Computed values

Calculations on CdFr2H4 (space group I4/mmm) (shear strain of +5.4% between the [001] and [110] directions) with HISS yield a calculated minimum vertical band gap of 2.929 eV, an energy difference ΔE with respect to the unstrained lattice of 1.261 meV per atom and a σ_shear of 0.362 GPa.
Calculations on SnCdS2 (space group C2/m) ((001) biaxial strain, ε∥ = +2.4%, ε⊥ = 0) with CHGNet 0.3.0 (machine-learned potential) yield a lowest ω_opt(Γ) (< 0 if imaginary) of -120.5 cm⁻¹.
Calculations on CdPb2S3 (space group Immm) with LDA (VWN) yield a calculated band-gap energy of 0.4 eV.
Calculations on Zn2BeSTe2 (space group Imm2) with r2SCAN meta-GGA yield a volume per atom of 23 Å³ per atom.
With DFT (PBEsol), we obtain for Mg4MoTeO10 (space group Amm2) a volume per atom of 12 Å³ per atom.
With DFT (PBEsol), we obtain for MnRu3Sn8 (space group P422) (remark: doubtful: the cell and its end members may not have kept one structure) an energy of mixing ΔE_mix (reference states: MnSn2 and RuSn2, both in space group I4/mcm) of -2.856 meV per atom.
Calculations on BaB2SiTe6 (space group P1) with GLLB-SC yield a calculated minimum vertical band gap of 2.576 eV.
With rMS-RPBEl, we obtain for PbCuRh2 (space group Fm-3m) a density of states within about 0.2 eV of the Fermi energy of 0.414 states/eV per atom and an average Fermi velocity of 5.018 10⁵ m/s.